Calculated properties

* the reaction CH3CHCHC* → CH3CCHC* + H* on Al-terminated θ-CuAl2(001): RPBE//rev-vdW-DF2 (remark: not checked against measurements; the surface itself rearranges) reaction energy for separately adsorbed reactants and products 0.42 eV